Simulation summary

Mg2VI6 (C2/m)
functional: EV93
remark: doubtful
hole effective mass (harmonic mean over directions): 3.177 m_e

magnesium zinc oxide (MgZnO$_2$) (Pmc2$_1$), substitutional fluorine impurity at the oxygen site (FO) (next to 3 Mg and 1 Zn), 1 out of 16
functional: r2SCAN
a-axis lattice constant: 3.278 angstrom
lattice parameter b: 11.33 angstrom
c-axis length: 5.203 angstrom
avg. dopant–NN distance (4 neighbors): 2.168 angstrom
relative change in volume per atom: 2.242 %

Mg2Cd2ZnS5 (Cm), Ag substituting for Zn, 1 in 5
functional: MACE-MPA-0+D3(BJ) (machine-learned potential)
energy of substitution: 1.80 eV

Ru$_5$CoAl$_6$ intermetallic (P4/mmm), neutral vacancy on the ruthenium sublattice (VRu) (site 2 of 3), supercell size: 24 atoms
functional: PBEsol
density of electronic states g(E) within roughly 0.4 eV on either side of the Fermi level: 0.693 states/eV per atom

chalcopyrite silver selenogallate (I-42d), substitutional molybdenum impurity at the gallium site (MoGa), 1 out of 10
functional: DD-RSH-CAM
remark: doubtful
theoretical widest band gap in the vicinity of the Fermi level: 0.916 eV
theoretical E$_{LUMO}$ − E$_{HOMO}$: 0.916 eV
experiment: undoped AgGaSe2 (chalcopyrite, I-42d): band gap 1.83 eV (300 K)

niobium cobalt ruthenium silicide (Nb$_3$Co$_2$RuSi$_3$) (Amm2)
functional: MACE-MPA-0 (machine-learned potential)
G$_{VRH}$: 97.21 GPa
polycrystalline Young's modulus (Hill): 252.9 GPa
frequency of the highest optical mode at Γ in the computed cell: 400.4 cm⁻¹
E$_{mix}$ (ref. NbRuSi and NbCoSi, both P-62m): 1.165 meV per atom
ν$_H$: 0.301
longitudinal sound velocity v$_l$ (polycrystalline): 6.640 km/s

Tl3In2I5 (C2/m)
functional: HISS
theoretical bandgap: 2.41 eV

CuAl$_3$ intermetallic (I4/mmm), substitutional cadmium impurity at the aluminum site (CdAl) (site 1 of 2), 1 out of 24
functional: r2SCAN
density of electronic states g(E) within roughly 0.4 eV on either side of the Fermi level: 0.353 states/eV per atom

CoPtNiSi₃ (R3m, #160), neutral vacant Pt site, 24-atom cell
functional: mBEEF
density of electronic states g(E) within roughly 0.4 eV on either side of the Fermi level: 0.477 states/eV per atom

MnPt$_5$ intermetallic (Cmmm), (010) face, slab thickness = 11.7 Å
functional: HSE06
remark: doubtful: it includes the strain energy of another functional's geometry
γ$_{surf}$: 1.90 J/m2

MgAc2O4 (I4/mmm)
functional: PBEsol
hole effective mass (harmonic mean over directions): 1.431 m_e
G$_{VRH}$: 79.38 GPa
polycrystalline Young's modulus (Hill): 200.6 GPa
elastic constant C$_{11}$: 256.3 GPa
elastic constant C$_{12}$: 62.97 GPa

vanadium telluride (VTe$_5$) (Cmcm)
functional: r2SCAN+D3(BJ)
remark: doubtful
spin polarization near the Fermi level: 47.09 %

NbMo (Fd-3m), (311) surface, 7.7 Å film
functional: optB88-vdW
density of electronic states g(E) within roughly 0.2 eV on either side of the Fermi level: 1.006 states/eV per atom

MnPd$_3$Ga$_2$ intermetallic (P4/mmm)
functional: PET-OMat-S (machine-learned potential)
remark: without LO-TO splitting
top zone-centre optical mode: 208 cm⁻¹

cubic Rb3Bi (Fm-3m), (110) surface, 6.3 Å film
functional: r2SCAN+SOC
remark: doubtful
E$_{vac}$ − E$_F$: 2.07 eV

NaMg$_2$AlSe$_2$S$_2$ (Fmm2)
functional: PBEsol
mass density: 2.757 g/cm^3
mean nearest-neighbour distance: 2.402 angstrom
a-axis lattice constant: 8.635 angstrom
lattice parameter b: 8.797 angstrom
c-axis length: 10.17 angstrom
average distance between S and its 4 nearest neighbours: 2.485 angstrom

Cs$_2$Rb$_2$AgAuP$_2$ (C2)
functional: r2SCAN
m$_e$*: 0.47 m_e

Pb$_2$SO$_4$F$_2$ (C2/c), (001) face, slab thickness = 12.3 Å
functional: HSE06
γ$_{surf}$: 0.22 J/m2

hafnium titanium nitride (HfTi$_4$N$_4$) (I4/m), neutral vacancy on the titanium sublattice (VTi), 36-atom supercell, referenced to the pure elements
functional: r2SCAN
defect formation energy: 3.25 eV

Ti$_2$FeIn intermetallic, (110)-oriented slab, slab thickness of about 8 Å, indexed in the ordered cell, In atoms nearest the surface replaced with Cd
functional: SCAN+rVV10
theoretical bandgap: 0.00 eV

PdCu$_5$ intermetallic (Cmmm), (100) face, slab thickness = 5.5 Å
functional: r2SCAN+SOC
E$_{vac}$ − E$_F$: 4.70 eV

cobalt gold sulfide (Co$_2$AuS$_4$) (I4$_1$/amd), neutral vacancy on the gold sublattice (VAu), supercell size: 28 atoms
functional: GAM
density of electronic states g(E) within roughly 0.4 eV on either side of the Fermi level: 0.627 states/eV per atom

TiPtAu intermetallic (I4mm), (110) face, slab thickness = 7.1 Å
functional: r2SCAN
density of electronic states g(E) within roughly 0.2 eV on either side of the Fermi level: 0.662 states/eV per atom

Ti4MoNi (P4/mmm)
functional: PET-OMat-S (machine-learned potential)
mean atomic volume: 15.5 Å^3/atom

CaCo$_2$SiP (I4mm)
functional: MACE-MPA-0 (machine-learned potential)
bulk modulus: 88 GPa

Sn$_6$GeO$_8$ (P6$_3$mc), neutral vacancy on the oxygen sublattice (VO) (site 4 of 4), 30-atom supercell, referenced to the pure elements
functional: PBEsol
defect formation energy: 3.37 eV

Nb$_3$TeI$_7$ (P3m1), 2D slab, layer count 2
functional: HSE12s
remark: doubtful
E$_{vac}$ − E$_{CBM}$: 3.91 eV

strontium hafnium oxide (Cmcm), substitutional silver impurity at the strontium site (AgSr) (4-fold site), 1 out of 8
functional: SOGGA11
energy of substitution: 6.70 eV

Ta$_3$Mo intermetallic (I4/mmm), neutral vacancy on the tantalum sublattice (VTa) (site 2 of 3), supercell size: 32 atoms
functional: r2SCAN
mean radial shift ⟨Δr⟩ of the defect's first neighbours (negative if inward): -0.056 angstrom
maximum host-atom displacement: 0.148 angstrom

ScIr6Si4 (P-6m2), neutral Ir vacancy (4-fold site), 33-atom cell
functional: HSEsol
density of electronic states g(E) within roughly 0.4 eV on either side of the Fermi level: 0.223 states/eV per atom

hafnium zirconium tantalum sulfide (HfZr$_2$TaS$_8$) (C2/m), substitutional phosphorus impurity at the sulfur site (PS) (site 3 of 4), 1 out of 16
functional: HSE06+D3(BJ)
density of electronic states g(E) within roughly 0.4 eV on either side of the Fermi level: 0.203 states/eV per atom

Cu$_2$Ga$_2$S$_3$Te (C2), substitutional mercury impurity at the gallium site (HgGa), 1 out of 8
functional: PBEsol
energy of substitution: 1.36 eV